First-principles data

Compound; Symmetry; Theory; Remark; Fraction of the bulk semilocal band gap retained at the surface [%]
orthorhombic ZnSiN2; Pna21; derived from a search for surface states (r2SCAN); may differ on a face or cut of like energy; 65
Mg₂GeSiN₄; Pc; derived from a search for surface states (r2SCAN); may differ on a face or cut of like energy; 49